Computed values

crystal & symmetry & theory & result \\
\hline
Zr2Cu2Al & Cmmm & r2SCAN & nearest-neighbour Cu–Cu distance 2.50 Å; NN Cu–Al separation 2.57 Å; NN Zr–Cu separation 2.77 Å \\
Fe4NdSb12 skutterudite & - & r2SCAN & NN Fe–Sb separation 2.56 Å; NN Nd–Sb separation 3.41 Å \\
triclinic NpNi2Na2Se4 & P-1 & r2SCAN & NN Ni–Se separation 2.41 Å; NN Np–Se separation 2.83 Å; NN Na–Se separation 3.02 Å \\
monoclinic Sn5FrCl11 & C2/m & r2SCAN+rVV10 & NN Sn–Cl separation 2.60 Å; NN Fr–Cl separation 3.55 Å \\